compound, space group, system, theory, remark, result
ordered Ge0.5Si0.5O2, Cc, -, HSE06@PBE, -, calculated band gap Eg 6.62 eV
RhCoCu2Al6, P3m1, "(11-20) surface, 4.1 Å film", r2SCAN meta-GGA, -, mean nearest-neighbour distance 2.444 angstrom; height difference between the highest and lowest nuclei in the film 2.211 angstrom; closest atom–atom distance 2.366 angstrom
Zr4Co3NiGe4, I-42m, -, SevenNet-0 (machine-learned potential), -, S-wave velocity of the polycrystalline material 2.215 km s⁻¹; Debye temperature from elastic constants 296.1 K
thallium copper tin selenide (Tl2Cu2SnSe4), Fmm2, "(110) face, slab thickness = 4.0 Å", SOGGA, -, IP 5.11 eV
scandium(III) sulfide (Sc2S3), Fddd, "(001) face, slab thickness = 16.4 Å", HSE06 hybrid DFT, -, IP 6.11 eV
Sc4C2SbTe (11-20), P-6m2, slab thickness = 8.6 Å, DFT (PBEsol), -, surface energy per unit area 1.38 J/m^2
lanthanum manganese gallium sulfide (La3MnGaS7), P63, "neutral vacant La site, 24-atom supercell, elemental reference states", r2SCAN+rVV10, not the ground state, ΔEf 8.42 eV
Ti3VIn2, Amm2, -, AM05, doubtful: it includes the strain energy of another functional's geometry, formation energy referenced to the I4/mmm phases of V2In and Ti2In 51.69 meV atom⁻¹